Calculated properties

r2SCAN+U predicts that VMg₃O₄ (Pm-3m, cubic) (temperature: 300) has a 4-phonon to total scattering rate ratio τ_4ph⁻¹/τ_tot⁻¹ for heat-carrying modes (phonon BTE, r2SCAN+U, 300 K) of 8.4 % and a mean free path at which the normalized cumulative κph reaches 0.5 at 300 K in r²SCAN+U BTE calculations of 83.0 nm. r2SCAN+U predicts that NiHfSi2O7 (C2) (temperature: 300) has a 4-phonon to total scattering rate ratio τ_4ph⁻¹/τ_tot⁻¹ for heat-carrying modes (phonon BTE, r2SCAN+U, 300 K) of 20.0 % and a mean free path at which the normalized cumulative κph reaches 0.5 at 300 K in r²SCAN+U BTE calculations of 22.4 nm. r2SCAN+U predicts that NiHgO₂ (R-3m, rhombohedral) (temperature: 300) has a 4-phonon to total scattering rate ratio τ_4ph⁻¹/τ_tot⁻¹ for heat-carrying modes (phonon BTE, r2SCAN+U, 300 K) of 9.0 % and a mean free path at which the normalized cumulative κph reaches 0.5 at 300 K in r²SCAN+U BTE calculations of 62.5 nm. r2SCAN+U gives Ag2TiO3 (P63) a 4-phonon to total scattering rate ratio τ_4ph⁻¹/τ_tot⁻¹ for heat-carrying modes (phonon BTE, r2SCAN+U, 300 K) of 14.2 %. r2SCAN+U gives PtCuO₂ (Pmna, orthorhombic) (temperature: 300) a 4-phonon to total scattering rate ratio τ_4ph⁻¹/τ_tot⁻¹ for heat-carrying modes (phonon BTE, r2SCAN+U, 300 K) of 13.7 %, a mean free path at which the normalized cumulative κph reaches 0.5 at 300 K in r²SCAN+U BTE calculations of 193.9 nm and a gain in phonon thermal conductivity at 300 K with a single isotope per element (r2SCAN with a Hubbard U) of 2.3 %. r2SCAN+U gives LiNiCrP₂O₈ (Cm, monoclinic) (temperature: 300) a 4-phonon to total scattering rate ratio τ_4ph⁻¹/τ_tot⁻¹ for heat-carrying modes (phonon BTE, r2SCAN+U, 300 K) of 5.9 % and a mean free path at which the normalized cumulative κph reaches 0.5 at 300 K in r²SCAN+U BTE calculations of 42.2 nm. r2SCAN+U predicts that CrPO4 (Cmmm) (temperature: 300, grain: 20) has a 4-phonon to total scattering rate ratio τ_4ph⁻¹/τ_tot⁻¹ for heat-carrying modes (phonon BTE, r2SCAN+U, 300 K) of 4.5 % and a mean free path at which the normalized cumulative κph reaches 0.5 at 300 K in r²SCAN+U BTE calculations of 62.8 nm. r2SCAN+U predicts that VRh₃O₆ (R3, rhombohedral) (temperature: 300) has a 4-phonon to total scattering rate ratio τ_4ph⁻¹/τ_tot⁻¹ for heat-carrying modes (phonon BTE, r2SCAN+U, 300 K) of 2.2 % and a mean free path at which the normalized cumulative κph reaches 0.5 at 300 K in r²SCAN+U BTE calculations of 154.1 nm. r2SCAN+U predicts that V₂HfSrO₈ (C2/c, monoclinic) has a 4-phonon to total scattering rate ratio τ_4ph⁻¹/τ_tot⁻¹ for heat-carrying modes (phonon BTE, r2SCAN+U, 300 K) of 20.8 %. r2SCAN+U gives V₆Si₂O₁₃ (P-1, triclinic) (temperature: 300) a 4-phonon to total scattering rate ratio τ_4ph⁻¹/τ_tot⁻¹ for heat-carrying modes (phonon BTE, r2SCAN+U, 300 K) of 4.5 % and a mean free path at which the normalized cumulative κph reaches 0.5 at 300 K in r²SCAN+U BTE calculations of 87.4 nm. r2SCAN+U gives Fe₄MnCdO₈ (F-43m, cubic) (temperature: 300, grain: 50) a 4-phonon to total scattering rate ratio τ_4ph⁻¹/τ_tot⁻¹ for heat-carrying modes (phonon BTE, r2SCAN+U, 300 K) of 4.1 %, a mean free path at which the normalized cumulative κph reaches 0.5 at 300 K in r²SCAN+U BTE calculations of 94.9 nm and a fraction of bulk lattice thermal conductivity retained at a grain size of 50 nm (300 K, r2SCAN+U) of 40 %. r2SCAN+U+rVV10 gives V₅MnCl₁₂ (C2/m, monoclinic) a 4-phonon to total scattering rate ratio τ_4ph⁻¹/τ_tot⁻¹ for heat-carrying modes (phonon BTE, r2SCAN+U, 300 K) of 12.0 % and a mean free path at which the normalized cumulative κph reaches 0.5 at 300 K in r²SCAN+U BTE calculations of 34.0 nm. r2SCAN+U gives oxovanadium(IV) sulfate (C2, monoclinic) (temperature: 300) a 4-phonon to total scattering rate ratio τ_4ph⁻¹/τ_tot⁻¹ for heat-carrying modes (phonon BTE, r2SCAN+U, 300 K) of 14.0 % and a mean free path at which the normalized cumulative κph reaches 0.5 at 300 K in r²SCAN+U BTE calculations of 36.1 nm. r2SCAN+U predicts that Cu3PdO3 (C2/c) (temperature: 300) has a 4-phonon to total scattering rate ratio τ_4ph⁻¹/τ_tot⁻¹ for heat-carrying modes (phonon BTE, r2SCAN+U, 300 K) of 15.5 %, a mean free path at which the normalized cumulative κph reaches 0.5 at 300 K in r²SCAN+U BTE calculations of 50.3 nm and a gain in phonon thermal conductivity at 300 K with a single isotope per element (r2SCAN with a Hubbard U) of 3.5 %. r2SCAN+U gives V₃Mn₂F₁₀ (C2/m, monoclinic) (temperature: 300) a 4-phonon to total scattering rate ratio τ_4ph⁻¹/τ_tot⁻¹ for heat-carrying modes (phonon BTE, r2SCAN+U, 300 K) of 12.1 % and a mean free path at which the normalized cumulative κph reaches 0.5 at 300 K in r²SCAN+U BTE calculations of 12.2 nm. r2SCAN+U gives Cu₅As₃O₁₂ (C2/c, monoclinic) (temperature: 300) a 4-phonon to total scattering rate ratio τ_4ph⁻¹/τ_tot⁻¹ for heat-carrying modes (phonon BTE, r2SCAN+U, 300 K) of 18.4 % and a mean free path at which the normalized cumulative κph reaches 0.5 at 300 K in r²SCAN+U BTE calculations of 13.5 nm.